formula, case, theory, remark, Al Bader charge [e], Σq_Bader over the ligands [e], outward shift of the Al atom [Å], shortest bond distance from the Al atom to the surface [Å], number of remaining Al–surface bonds
F-terminated α-Al₂O₃(0001) (10.2 F/nm²), "top Al atom (originally bonded to 3 F and 3 O) carrying 1 SCH3 (the surface has 1 F fewer), in a rebuilt form of the surface, 1.37 nm² cell", r2SCAN+rVV10, "the surface has many rebuilt forms, and lower ones may exist", 2.58, -0.71, 0.05, 1.75, 5